formula, symmetry, method, remark, energy difference ΔE with respect to the Pca21 phase [meV atom⁻¹]
cubic ZrO2, -, DFT (LDA), doubtful: it includes the strain energy of another functional's geometry, 17.97
cubic CoAsS, "P213, no. 198", DFT-PBEsol, -, 2.55
chalcopyrite BeSiN2, -, DFT (LDA), doubtful: it includes the strain energy of another functional's geometry, -116.6
monoclinic CoPS, "P21/c, no. 14", mBEEF, doubtful: it includes the strain energy of another functional's geometry, -7.83